First-principles data

When Y2PdCuAl4 in Amm2, no. 38 is calculated with AM05 (remark: doubtful: it includes the strain energy of another functional's geometry), the formation energy from the elements is -0.61 eV atom⁻¹.
We ran optPBE-vdW on palladium-site zinc (ZnPd) (next to 2 Pd, 6 Ru and 4 Ta) in Ta2Ru3Pd3 in Pmmm, no. 47 (1 in 12) and found that its substitutional energy is 0.15 eV.